Calculated properties

r²SCAN run on ordered SrZr0.5Ti0.5O3 (space group No. 12), -1.6% biaxial strain in the (001) plane finished: longest Sr–neighbour distance in the first coordination sphere = 2.619 Å, strain along the (001) plane normal = 1.210 %
PBEsol run on ordered ZnSe0.6S0.2Te0.2 (space group No. 8) finished: bulk modulus B = 64 GPa
HSE06 run on MgNiP (space group I4/mmm) finished: computed bandgap energy = 0.00 eV
PET-OMat-S (machine-learned potential) run on W2Ru3Ir3 (space group No. 187) finished: volume = 14.5 A^3/atom